First-principles data

r2SCAN+rVV10 run on LaSr₄AsSe₄ in #139, neutral selenium vacancy, Se-rich finished: formation energy = 4.73 eV
DFT-r2SCAN run on IrSr₂NaO₆ in #14, neutral oxygen vacancy, O-rich finished: formation energy = 0.73 eV
DFT-r2SCAN run on MnScN in P4/nmm, neutral N vacancy, N-rich finished: formation energy = 4.17 eV
DFT-r2SCAN run on IrRuPb₂O₇ in #74, neutral oxygen vacancy, O-rich finished: formation energy = -0.52 eV